DFT-LDA gives orthorhombic PbTiCSn [Pmm2] (remark: doubtful) an average Fermi velocity of 3.949 10⁵ m/s.
DFT (PBE) predicts that orthorhombic NbTaAsP [Imm2] (at 5 GPa) (remark: doubtful) has an average Fermi velocity of 3.280 10⁵ m/s.